Calculated properties

1. Bi7Cu7NaO8Se8Tc in Pm, No. 6: r2SCAN (remark: the magnetic order is undecided) magnetization M 0.12 μ_B/atom
2. normal spinel magnesium aluminate: r²SCAN+rVV10 computed band gap Eg 6.19 eV
3. scandium hafnium carbide (ScHf3C3) in P2/m, No. 10, dilute O solute: r²SCAN+rVV10 solution energy of O on the C site -7.87 eV, solution energy of O on the C site at saturation -0.85 eV, O_C defect relaxation volume ΔV_rel -4.7 Å3
4. platinum tin sulfide (Pt35SnS36) in Pmm2, No. 25: r²SCANh computed band gap Eg 0.66 eV
5. magnesium platinum oxide (Mg2PtO4) in Cm, No. 8: HSE06 computed band gap Eg 2.70 eV
6. Gd3N11Si6 in P4bm, No. 100: HSE06 computed band gap Eg 4.15 eV
7. MgO6SiTe in P312, No. 149: r2SCAN atomic volume 10.3 Å3/atom
8. mercury scandium hafnium nitride (HgScHf2N2) in P6_3/mmc, No. 194, (10-10) slab: r2SCAN γ_surf 1.67 J/m2
9. BiK8O32Sr8V7 in P1, No. 1: r2SCAN shear modulus μ 30 GPa, elastic modulus 76 GPa
10. strontium lanthanum oxide (SrLa2O4) in I-42d, No. 122: HSE06 computed band gap Eg 5.36 eV
11. barium calcium ruthenium oxide (BaCa2Ru2O7) in P4_2/mnm, No. 136, (103) slab: r²SCAN+rVV10 γ_surf 1.45 J/m2
12. Cr2HN2Ti in P-3m1, No. 164: r2SCAN atomic volume 8.8 Å3/atom
13. S4SiTl2Zn in I-4, No. 82: r²SCAN+rVV10 atomic volume 23.9 Å3/atom
14. intermetallic PdCu2Zn in P4/mmm, No. 123: r2SCAN ΔEf -0.27 eV atom⁻¹
15. lithium cadmium aluminum sulfide (LiCd2AlS4) in P2_1, No. 4: G0W0 with spin-orbit coupling computed band gap Eg 3.49 eV
16. PbCdI4 in I41/a, (110) surface: r²SCAN+rVV10 γ_surf 0.22 J/m2